Compound & Symmetry & Case & Functional & Remark & Result \\
\hline
Si–O bond cleavage in Si(NHSiH$_3$)$_2$(OH)-OSiH$_3$ (silicon oxynitride cluster model) by H2O in aqueous solution & - & associative reaction in pure water with 3 more waters included explicitly & LC-ωPBE-D3(BJ)/SMD//B3LYP-D4 & this method missed its lab check & ΔG of the reactant complex vs. separated reactants (25 °C) 17.0 kJ/mol; Gibbs free energy of the intermediate (adduct) relative to the separated reactants at 25 °C 85.0 kJ/mol; product-complex free energy at 25 °C, referenced to the free reactants 30.7 kJ/mol \\
amorphous TiO2 with 4.1 OH per nm² & - & reaction butanal → C4H7O* + H* (as an enolate), 1.46 nm² cell & r²SCAN+rVV10 & not checked against measurements; one patch of a glass that a learned potential made & ΔE$_r$ for forming the adsorbed products from the non-interacting reactants, with the surface annealed -0.66 eV \\
rutile TiO2 & - & (110) film clamped to the lattice of RhO2, space group Cmm2, the ideal rutile cell's axes a ≤ b & PBEsol & the same calculation in r2SCAN+rVV10 missed its lab check; the cell is polar, so this may be a frozen ferroelectric's response; r2SCAN+rVV10 missed a lab check of how strain shifts anatase's soft mode; undoped rutile TiO2 comes out much too soft & soft-mode wavenumber along a 131 1/cm; soft-mode wavenumber along b 131 1/cm; soft-mode frequency ω$_s$ in the c direction 160 1/cm; soft-mode share of the a-axis lattice permittivity 0.65; soft-mode fraction of the ionic dielectric constant along b 0.65; Δε$_{soft}$/ε$_{ion}$ along c 0.20 \\
HCl-treated amorphous InGaZnO$_4$ (bare before treatment, 7.7 HCl/nm² adsorbed) & - & 1.16 nm² surface cell & HSE06//r²SCAN+rVV10 & a rebuilt layer, which a real surface needn't reach; one patch of a glass that a learned potential made & valence band maximum of the slab's upper half relative to vacuum -8.35 eV; E$_{LUMO}$ − E$_{vac}$ for the upper half of the slab -4.06 eV \\
the reaction AlH2(N(CH3)3)* → AlH(N(CH3)3)* + H* on Cu(111) & - & - & harmonic transition-state theory on RPBE//rev-vdW-DF2 & - & 200 °C forward rate constant, log10(k/s⁻¹) 12.6; 300 °C forward rate constant, log10(k/s⁻¹) 12.7; 400 °C forward rate constant, log10(k/s⁻¹) 12.8; log10 of the reverse reaction rate per site in s⁻¹ at unit coverages and 300 °C 11.9 \\
rock-salt Al$_{0.75}$Sc$_{0.25}$N doped with 2.08 at.% B (cation basis) & - & unstressed, disorder represented by a single Al$_{35}$Sc$_{12}$BN$_{48}$ quasirandom cell & r²SCAN+rVV10 & - & V/N$_{cation}$ 18.16 Å3 \\
polar orthorhombic (Pca21) HfO2 with Gd on 12.5% of the cation sites, Ti on 6.25% of the cation sites and compensating vacancies on 3.12% of the O sites & - & stress-free, one quasi-random Hf26Gd4Ti2O62 cell & r2SCAN & not checked against measurements; the polar phase is strongly distorted; 4f levels left out & calculated E$_{gap}$ (counting any defect levels) 3.38 eV \\
gaseous HfO(OH) & - & name: hydroxooxohafnium & CCSD(T)//ωB97X-D3(BJ) & not checked against measurements & vertical IE 7.29 eV; first adiabatic ionization energy 7.23 eV; vertical electron affinity 1.66 eV; EA (adiabatic) 1.74 eV; VDE of the anion 1.78 eV \\
clean (100) surface of Si$_{0.5}$Ge$_{0.5}$ with p(2×2) ordering of buckled dimers & - & reaction PH2(tBu) → PH(tBu)* + H* (PH2(tBu) = (tert-butyl)phosphine), in-plane cell area 1.22 nm², pressure of the gas 10 Pa & transition-state theory on r²SCAN+rVV10 & this method missed its lab check on sticking probabilities; a lower path may exist; one random arrangement of the alloy & Arrhenius activation energy at 250 °C, relative to the adsorbed state 0.79 eV; log10 of the prefactor of the reaction from the adsorbed state in s⁻¹ at 250 °C 12.8; base-10 logarithm of the unimolecular rate constant from the adsorbed state in s⁻¹ at 250 °C 5.2; log10 of the back-reaction rate constant in s⁻¹ at 250 °C 2.9; log10 of the one-way (forward) rate per site in s⁻¹ at 250 °C, with no reverse reaction 4.3 \\
amorphous In-Zn-O with In:Zn = 1:5 & - & O atom (bonded to 1 In and 3 Zn; 3.46 Å from the defect) at an O vacancy (charge +2; the missing O was bonded to 3 In and 2 Zn; nearest metals In at 2.5 Å, In at 2.5 Å, Zn at 2.5 Å, In at 2.6 Å and Zn at 2.7 Å) & HSE06 on r²SCAN geometries & such values missed their lab check; a learned potential made the glass & NQCC C_Q for ¹⁷O -1.81 MHz \\
amorphous HfO2 with 6.7 OH per nm² & - & (cyclopentadienyl)tris(dimethylamido)hafnium adsorbed on a full inhibitor layer of butanethiol (bound by BuSH + OH* → C4H9S* + H2O; 3.3 per nm²), less one molecule per cell,, 1.19 nm² cell & HSE06-D3(BJ)//r²SCAN+rVV10 & not checked against measurements; one patch of a glass that a learned potential made & E$_{ads}$ of the molecule (negative = bound) -0.90 eV \\
an isolated pair of neutral C and Hf atoms & - & lowest electronic state found, relative to the separate atoms & scalar-relativistic MP2 & not checked against measurements & interatomic potential at 0.6 Å 363.5 eV; interatomic potential at 0.7 Å 207.8 eV \\
single tungsten adatom on tungsten (110) with silicon on a quarter of the top-layer lattice sites & - & - & RPBE & the same calculation in r2SCAN+rVV10 missed its lab check on metal adatoms; the added element's arrangement is assumed & atomic adsorption energy with respect to the isolated atom (negative means binding) -6.069 eV \\
interstitial H near the interface of amorphous Al2O3 on amorphous SiO2 & - & 1.5 Å into the amorphous SiO2 from interface 2, bonded to 1 O at charge +1, bonded to 1 Al at charge -1 & HSE06 & one site in one model; one charge is only metastable; this method missed its lab check & E$_t$ − E$_v$ (+1/0), a-Al$_2$O$_3$ 5.72 eV; E$_C$ − E$_t$ (+1/0, a-Al$_2$O$_3$) -0.28 eV; E$_t$ − E$_v$ (+1/0), a-SiO$_2$ 6.21 eV; E$_C$ − E$_t$ (+1/0, a-SiO$_2$) 1.27 eV \\
Ru(cymene)(chd) adsorbed on Ru(10-15) & - & chd: 1,3-cyclohexadiene, cymene: p-cymene & detailed balance with unit sticking on optB88-vdW//rev-vdW-DF2 & the same calculation in rev-vdW-DF2 missed its lab check on binding energies & desorption rate constant at 200 °C, log10(k/s⁻¹) -40.3; desorption rate constant at 300 °C, log10(k/s⁻¹) -29.9; desorption rate constant at 400 °C, log10(k/s⁻¹) -22.6 \\
Cl⁻ attack on a MoO$_2$(OH)-OMoO$_2$OH cluster representing MoO$_3$ with Mo–O bond rupture in aqueous medium & - & with 3 extra explicit water molecules and 1 M etchant, route where the new group first attaches to the metal & LC-ωPBE-D3(BJ)/SMD//B3LYP-D4 & this method missed its lab check; the metal has fewer neighbors than in many solids, so may react far more easily than its film; the metal may hold too few waters; ωB97M-V's barriers on metals are below measured ones; forms with a further bridge, which can be much lower, were left out & Gibbs free energy barrier at 25 °C (largest rise from the reactants or any preceding minimum) 35.0 kJ/mol; decadic logarithm of the Eyring–Polanyi rate per bond in s⁻¹ at 25 °C with etchant at 1 mol dm⁻³ 6.7 \\
isolated neutral Ti–Au atom pair & - & classical trajectories on the repulsive branch of the lowest potential curve found, at the stated c.m. energy & scalar-relativistic Hartree-Fock & not checked against measurements & σ$_m$ at 100 eV 4.44 Å²; σ$_m$ at 300 eV 2.79 Å²; σ$_m$ at 1000 eV 1.57 Å²; σ$_m$ at 3000 eV 0.844 Å² \\
shorted MIM capacitor with a wurtzite Al$_{0.67}$Sc$_{0.33}$N(0001) dielectric and Pt(111) electrodes & - & 8 cation planes thick, ordered alloy with zigzag chains of the rarer cation, fcc Pt strained to fit the film, single domain, with 1 N added for each outermost cation at its top interface, polarized toward the top interface & TASK on r²SCAN+rVV10 geometries & not checked against measurements & top-contact Schottky barrier for electrons minus that of the stoichiometric contact -0.53 eV \\
molybdenite (MoS$_2$) & #194 & S-site F (F$_{\mathrm{S}}$), 2H polytype, at the measured lattice, charge -1, atom: Mo with 1 F at 2.16 Å and 5 S at 2.39 to 2.41 Å, 2.2 Å from the defect & PBEsol ΔSCF on r²SCAN geometries & such values missed their lab check, which had only other elements & E$_B$(Mo 3d) − E$_B$(Mo 3d, perfect crystal) -0.30 eV \\
the gas-phase reaction AlMe3(SMe2) → AlMe3 + Me2S & - & - & a collision-limit estimate on CCSD(T)//PBE0-D3(BJ) & not checked against measurements & log10 of an upper bound on the high-pressure rate constant in s⁻¹ at 200 °C 10.0; log10 of an upper bound on the high-pressure rate constant in s⁻¹ at 300 °C 11.3; log10 of an upper bound on the high-pressure rate constant in s⁻¹ at 400 °C 12.2 \\
the reaction NHNH* → 2 NH* on Ir(111) & - & - & RPBE//rev-vdW-DF2 & - & barrier height from the adsorbed reactant to the transition state 1.21 eV; transition-state energy referenced to the vapour-phase reactant -0.07 eV \\
Si(111) with a full layer of H, one on each top Si atom & - & etch step (*Si)GeH2F → *SiH + GeHF(g) (GeHF leaving), 1.15 nm² surface cell & r²SCAN+rVV10 & this method missed its lab check on barriers; a higher saddle may lie on the way; other bonds change too; the products lie above the transition state; the saddle covers only a later part of the step & activation energy E$_a$ 1.15 eV; overall energy barrier, desorption included (largest energy rise from any state to any later state) 1.65 eV \\
single Ru atom on suspended h-BN monolayer containing one Stone-Wales (5-7-7-5) defect & - & at the first-order saddle point of the penetration path & r²SCAN+rVV10 & the atom heals the defect & z (mid-plane of the sheet = 0) -0.04 angstrom; q$_{Bader}$(Ru) 0.89 e; μ_Ru (Hirshfeld) 1.42 Bohr magnetons; net magnetic moment (spin) 2 Bohr magnetons; shortest ruthenium–nitrogen distance 1.90 angstrom; shortest ruthenium–boron distance 1.96 angstrom \\
missing As atom near the interface of Al$_2$O$_3$ on In$_{0.5}$Ga$_{0.5}$As(001) terminated by cations & - & 4.8 Å into the In0.5Ga0.5As from interface 2, the lower cation-terminated (001) face of In0.5Ga0.5As against Al2O3, at a site bonded to 2 Ga + 2 In, Fermi level at the VBM of In0.5Ga0.5As, against grey As & r2SCAN & one site in one model; the defect moves or rebonds away from this site; not converged with the cell's size; not checked against measurements & formation energy of the defect with charge q = -3 4.89 eV \\
a Si vacancy near the interface of pseudomorphic Si0.5Ge0.5 on Si(001) & - & 2.1 Å into the Si0.5Ge0.5 from interface 1, at a site bonded to 2 Ge + 2 Si & TASK & one site in one model; shallow levels aren't counted; a nearby site is lower; a lower state of another sort isn't counted & equilibrium trap charge state with the Fermi level at E$_v$ of Si$_{0.5}$Ge$_{0.5}$ 0.00 e; stable charge q at the Si$_{0.5}$Ge$_{0.5}$ conduction-band edge Fermi level position -2 e \\
α-Al$_2$O$_3$ & #167 & Al-site Ru (Ru$_{\mathrm{Al}}$), charge state -1, free-carrier scattering neglected, defect concentration 1 × 10²⁰ cm⁻³ & PBEsol (partly with r²SCAN force constants) + T-matrix and Boltzmann transport & the same calculation in r2SCAN missed its lab check on dopants that give free carriers; the defect's scattering is probably a little low & average phonon-defect scattering rate at 2 THz 1.3 ns⁻¹; average phonon-defect scattering rate at 3 THz 8.3 ns⁻¹; average phonon-defect scattering rate at 4 THz 38 ns⁻¹; average phonon-defect scattering rate at 6 THz 200 ns⁻¹; average phonon-defect scattering rate at 8 THz 140 ns⁻¹; average phonon-defect scattering rate at 12 THz 130 ns⁻¹ \\
sinoite (Si$_2$N$_2$O) & - & Si vacancy (V$_{\mathrm{Si}}$), charge +1, spin 1/2, about C1 symmetry, nucleus: Si with 1 O at 1.62 Å and 3 N at 1.72 to 1.73 Å, 3.42 Å from the atom with the most spin & DD-PBE0 on HSE06 geometries & the state is in doubt & site spin magnetisation (Voronoi-cell integration) 0.001 electrons \\
Si$_{27}$C$_{18}$O$_{45}$H$_{54}$ model of porous organosilicate glass (SiCOH) with two methyls for every three silicon atoms & - & one Cl2 molecule, at rest in the deepest energy well of a single cell, centered 2.5 Å from the closest atom of the undisturbed matrix, with a closest contact of 2.86 Å between Cl and H & r²SCAN+rVV10 & the glass is a bond-switching model; for the intact gas, which may also react with the glass & net Bader charge on the molecule 0.00 e; molecular bond distance d$_{mol}$ 1.991 angstrom; max. atomic displ. (host atoms) 0.46 angstrom; E$_{strain}$ (glass) 0.02 eV \\
GeH$_4$/TiN(111) (Ti-terminated, clean) & - & coverage 1.08 per nm², reacted: split into GeH (on Ti) and 3 × H (on Ti), 3 Ge-H bonds opened & r²SCAN+rVV10 & may include a change of the slab's magnetic state; the slab's magnetism is unchecked; the slab's magnetism is probably much exaggerated & shortest Ge-Ti bond length between adsorbate and surface 2.58 angstrom; shortest H-Ti bond length between adsorbate and surface 1.97 angstrom \\
dissociative electron attachment to gas-phase Se(OH) giving OH⁻ and Se & - & - & r²SCAN-D4//ωB97X-D3(BJ) & not checked against measurements & thermochemical reaction threshold ΔE(0 K) 1.24 eV \\
Pt & #225 & free-standing 0.58 nm diameter [111] nanowire, 12 atoms per unit cell & PBEsol & - & average relaxation-induced bond strain with respect to the ideal as-cut geometry -2.4 %; maximum internuclear distance across the wire 4.3 angstrom \\
the gas-phase reaction Zn(OtBu)2 → Zn(OtBu) + OtBu & - & - & a collision-limit estimate on ωB97M(2)//PBE0-D3(BJ) & not checked against measurements & log10 of an upper bound on the high-pressure rate constant in s⁻¹ at 200 °C -20.9; log10 of an upper bound on the high-pressure rate constant in s⁻¹ at 300 °C -13.7; log10 of an upper bound on the high-pressure rate constant in s⁻¹ at 400 °C -8.7 \\